Calculated properties

MACE-MPA-0 (machine-learned potential) predicts that SnGeSi3 [C2/m] has a Hill shear modulus of 33.70 GPa, a Young's modulus (Voigt–Reuss–Hill average) of 87.45 GPa, a ν_VRH of 0.298, an empirically estimated Vickers hardness of 5.088 GPa, a polycrystalline longitudinal sound velocity of 5.488 km s⁻¹ and a S-wave velocity of the polycrystalline material of 2.946 km s⁻¹.

DFT (r2SCAN) gives potassium rubidium silver bromide (KRb5Ag2Br4) [C2/m] a Hill shear modulus of 6.00 GPa, a Young's modulus (Voigt–Reuss–Hill average) of 15.37 GPa, a ν_VRH of 0.280, a polycrystalline longitudinal sound velocity of 2.452 km s⁻¹ and a S-wave velocity of the polycrystalline material of 1.355 km s⁻¹.

DFT (r2SCAN) gives cobalt manganese titanium oxide (CoMn2TiO6) [R3] a Hill shear modulus of 77.15 GPa, a Young's modulus (Voigt–Reuss–Hill average) of 203.8 GPa, an elastic stiffness constant C11 of 328.7 GPa, an elastic stiffness constant C12 of 150.1 GPa, an elastic stiffness constant C13 of 122.0 GPa and an elastic stiffness constant C33 of 272.1 GPa.

SevenNet-0 (machine-learned potential) gives the Mn-Zn-Ga compound Mn5ZnGa4 [P4/mmm] a Hill shear modulus of 39.09 GPa, a Young's modulus (Voigt–Reuss–Hill average) of 103.8 GPa, an elastic stiffness constant C11 of 150.6 GPa, an elastic stiffness constant C12 of 62.87 GPa, an elastic stiffness constant C13 of 86.16 GPa and an elastic stiffness constant C33 of 135.2 GPa.

EAM (force field) gives the Ta-Mo compound TaMo8 [I4/mmm] a Hill shear modulus of 116.2 GPa, a Young's modulus (Voigt–Reuss–Hill average) of 302.8 GPa, an elastic stiffness constant C11 of 423.3 GPa, an elastic stiffness constant C12 of 172.0 GPa, an elastic stiffness constant C13 of 171.3 GPa and an elastic stiffness constant C33 of 420.4 GPa.

PET-OMat-S (machine-learned potential) gives the Sc-Ti-Cr-Al compound Sc2Ti2CrAl3 [I-4m2] a Hill shear modulus of 41.31 GPa, a Young's modulus (Voigt–Reuss–Hill average) of 108.7 GPa, an elastic stiffness constant C11 of 189.1 GPa, an elastic stiffness constant C12 of 24.98 GPa, an elastic stiffness constant C13 of 82.58 GPa and an elastic stiffness constant C33 of 126.6 GPa.

MACE-MPA-0 (machine-learned potential) gives SrCdO2 [P4/mmm] a Hill shear modulus of 57.08 GPa, a Young's modulus (Voigt–Reuss–Hill average) of 143.5 GPa, an elastic stiffness constant C11 of 169.9 GPa, an elastic stiffness constant C12 of 66.29 GPa, an elastic stiffness constant C13 of 57.39 GPa and an elastic stiffness constant C33 of 183.8 GPa.

MACE-MPA-0 (machine-learned potential) gives Cd2SeO [P-4m2] a Hill shear modulus of 12.08 GPa, a Young's modulus (Voigt–Reuss–Hill average) of 33.85 GPa, an elastic stiffness constant C11 of 93.04 GPa, an elastic stiffness constant C12 of 51.45 GPa, an elastic stiffness constant C13 of 55.44 GPa and an elastic stiffness constant C33 of 52.22 GPa.

PET-OMat-S (machine-learned potential) predicts that Zr4CoSi4 [C2/m] has a Hill shear modulus of 94.34 GPa, a Young's modulus (Voigt–Reuss–Hill average) of 232.3 GPa, a ν_VRH of 0.231, a polycrystalline longitudinal sound velocity of 6.757 km s⁻¹, a S-wave velocity of the polycrystalline material of 3.996 km s⁻¹ and a Debye temperature (elastic) of 515.2 K.

PET-OMAD-S (machine-learned potential) predicts that the Ba-Ga-Cd compound Ba5Ga5Cd [P-6m2] has a Hill shear modulus of 16.35 GPa, a Young's modulus (Voigt–Reuss–Hill average) of 40.57 GPa, an elastic stiffness constant C11 of 51.30 GPa, an elastic stiffness constant C12 of 12.63 GPa, an elastic stiffness constant C13 of 14.52 GPa and an elastic stiffness constant C33 of 48.72 GPa.

Stillinger-Weber (force field) gives Cd5Hg3S7Se [P3m1] a Hill shear modulus of 33.06 GPa, a Young's modulus (Voigt–Reuss–Hill average) of 84.35 GPa, an elastic stiffness constant C11 of 109.2 GPa, an elastic stiffness constant C12 of 41.15 GPa, an elastic stiffness constant C13 of 37.40 GPa and an elastic stiffness constant C33 of 114.1 GPa.

PET-MAD-S 1.6 (machine-learned potential) predicts that Zr3HfSi2C6 [P3m1] has a Hill shear modulus of 65.55 GPa, a Young's modulus (Voigt–Reuss–Hill average) of 172.7 GPa, an elastic stiffness constant C11 of 249.0 GPa, an elastic stiffness constant C12 of 102.8 GPa, an elastic stiffness constant C13 of 104.9 GPa and an elastic stiffness constant C33 of 299.6 GPa.

SG4 gives TeO3 [R-3c] a Hill shear modulus of 101.3 GPa, a Young's modulus (Voigt–Reuss–Hill average) of 225.5 GPa, an elastic stiffness constant C11 of 199.9 GPa, an elastic stiffness constant C12 of -19.96 GPa, an elastic stiffness constant C13 of 80.80 GPa and an elastic stiffness constant C33 of 259.4 GPa.

Stillinger-Weber (force field) gives HgZn3Se2Te2 [Pmm2] a Hill shear modulus of 22.27 GPa, a Young's modulus (Voigt–Reuss–Hill average) of 59.42 GPa, a ν_VRH of 0.334, a polycrystalline longitudinal sound velocity of 3.770 km s⁻¹, a S-wave velocity of the polycrystalline material of 1.881 km s⁻¹ and a Debye temperature (elastic) of 210.2 K.

PET-OMAD-S (machine-learned potential) predicts that Mg8Ag6AlSn [I4/mmm] (remark: doubtful: it relaxed to a cell whose proportions differ from the given one's by over 8%) has a Hill shear modulus of 18.90 GPa, a Young's modulus (Voigt–Reuss–Hill average) of 51.41 GPa, an elastic stiffness constant C11 of 100.3 GPa, an elastic stiffness constant C12 of 27.18 GPa, an elastic stiffness constant C13 of 57.58 GPa and an elastic stiffness constant C33 of 65.86 GPa.

PET-MAD-S 1.6 (machine-learned potential) predicts that cesium platinum fluoride (Cs2PtF5) [P4/mmm] has a Hill shear modulus of 12.30 GPa, a Young's modulus (Voigt–Reuss–Hill average) of 31.35 GPa, an elastic stiffness constant C11 of 32.54 GPa, an elastic stiffness constant C12 of 5.77 GPa, an elastic stiffness constant C13 of 14.62 GPa and an elastic stiffness constant C33 of 111.3 GPa.

MACE-MPA-0 (machine-learned potential) predicts that the Fe-Co-Zn compound FeCo4Zn [C2/m] has a Hill shear modulus of 65.11 GPa, a Young's modulus (Voigt–Reuss–Hill average) of 172.2 GPa, a ν_VRH of 0.322, a polycrystalline longitudinal sound velocity of 5.404 km s⁻¹, a S-wave velocity of the polycrystalline material of 2.768 km s⁻¹ and a Debye temperature (elastic) of 407.5 K.

MACE-MPA-0 (machine-learned potential) predicts that the Ta-Pd-Cu compound TaPd2Cu [Fmmm] has a Hill shear modulus of 82.10 GPa, a Young's modulus (Voigt–Reuss–Hill average) of 216.2 GPa, an elastic stiffness constant C11 of 257.0 GPa, an elastic stiffness constant C12 of 171.9 GPa, an elastic stiffness constant C13 of 154.7 GPa and an elastic stiffness constant C33 of 291.2 GPa.

PET-MAD-S 1.6 (machine-learned potential) predicts that In4B2Sb3As3 [P-4m2] has a Hill shear modulus of 28.32 GPa, a Young's modulus (Voigt–Reuss–Hill average) of 73.84 GPa, an elastic stiffness constant C11 of 92.84 GPa, an elastic stiffness constant C12 of 41.65 GPa, an elastic stiffness constant C13 of 48.13 GPa and an elastic stiffness constant C33 of 104.9 GPa.

rev-vdW-DF2 gives As2STe2 [P2/m] a Hill shear modulus of 23.96 GPa, a Young's modulus (Voigt–Reuss–Hill average) of 59.39 GPa, a ν_VRH of 0.239, a polycrystalline longitudinal sound velocity of 3.512 km s⁻¹, a S-wave velocity of the polycrystalline material of 2.056 km s⁻¹ and a Debye temperature (elastic) of 230.3 K.

PET-MAD-S 1.6 (machine-learned potential) gives CaH2F4 [Fddd] a Hill shear modulus of 25.38 GPa, a Young's modulus (Voigt–Reuss–Hill average) of 67.10 GPa, a ν_VRH of 0.322, a polycrystalline longitudinal sound velocity of 6.023 km s⁻¹, a S-wave velocity of the polycrystalline material of 3.088 km s⁻¹ and a Debye temperature (elastic) of 469.9 K.

EAM (force field) gives FePd2Ni6 [C2/m] a Hill shear modulus of 56.06 GPa, a Young's modulus (Voigt–Reuss–Hill average) of 149.6 GPa, a ν_VRH of 0.335, a polycrystalline longitudinal sound velocity of 4.856 km s⁻¹, a S-wave velocity of the polycrystalline material of 2.421 km s⁻¹ and a Debye temperature (elastic) of 353.5 K.

PET-OMat-S (machine-learned potential) gives beryllium mercury sulfide (Be3HgS4) [P-43m] a Hill shear modulus of 37.73 GPa, a Young's modulus (Voigt–Reuss–Hill average) of 97.77 GPa, an elastic stiffness constant C11 of 118.9 GPa, an elastic stiffness constant C12 of 60.12 GPa, an elastic stiffness constant C44 of 44.62 GPa and a ν_VRH of 0.295.

DFT (PBEsol) gives barium bismuth sulfide (BaBi2S6) [P-31m] a Hill shear modulus of 7.03 GPa, a Young's modulus (Voigt–Reuss–Hill average) of 19.74 GPa, an elastic stiffness constant C11 of 59.88 GPa, an elastic stiffness constant C12 of 45.67 GPa, an elastic stiffness constant C13 of 24.39 GPa and an elastic stiffness constant C33 of 32.74 GPa.